ZrCu₃Te₄ (P4̄3m, no. 215) by r2SCAN+rVV10 -> unscreened Drude plasma energy 2.43 eV, energy of the lowest plasmon mode 15.67 eV, opaque-surface solar absorptance α_sol 70 %, visible transmittance T_vis at a film thickness of 10 nm 58 %, average imaginary part of the interband relative permittivity (800–2500 nm) 4.2